First-principles data

With r2SCAN, we obtain for a nearest-neighbor Y_Al–H_i pair in AlN (charge +1) a N Bader charge (one atom, 0.6 Å from the defect center) of -2.06 e, an average Bader charge of 3 Al atoms 2.1 Å from the defect center of 2.39 e, a N Bader charge (one atom, 2.9 Å from the defect center) of -2.40 e, an average Bader charge of 3 N atoms 3.1 Å from the defect center (lower-valued of 2 types at that distance) of -2.40 e, a Bader charge on a single N atom at 3.1 Å from the defect centre, the higher of 2 distinct values there of -2.28 e and an average Bader charge of 2 N atoms 3.2 Å from the defect center (lower-valued of 2 types at that distance) of -2.39 e.

With r²SCAN on r²SCAN+rVV10 geometries, we obtain for a surface N atom (bonded to 2 H and Ga, and to Hf of the adsorbate; donating an H bond to N; 0.1 Å above the adsorbate-free surface's top heavy atom) beside the adsorbed product of the step N-H* + Hf(NMe2)4 → N-Hf(NMe2)3* + HNMe2 on NH2/H-terminated GaN(10-10) (one NH2 on each top-layer Ga, one H on each top-layer N) (coverage 1.01 per nm²) (remark: the product may have lower forms) an initial-state Bader charge of N (no core hole) of -1.40 e and a q_Bader(N) with the core hole (hole charge included) of -1.35 e.

With r²SCAN on r²SCAN+rVV10 geometries, we obtain for a surface N atom (bonded to 2 Si, and to Mg of the adsorbate; 0.2 Å below the adsorbate-free surface's top heavy atom; one of 2 alike) beside adsorbed MgCp2 (with a ligand detached from its metal) on bare (0001) β-Si3N4 (coverage 0.67 per nm²) (remark: the surface is metastable, as it has a lower form; partly dissociated, with a bond stretched by over 18%; at best metastable, as a reacted form is lower) an initial-state Bader charge of N (no core hole) of -2.22 e and a q_Bader(N) with the core hole (hole charge included) of -1.68 e.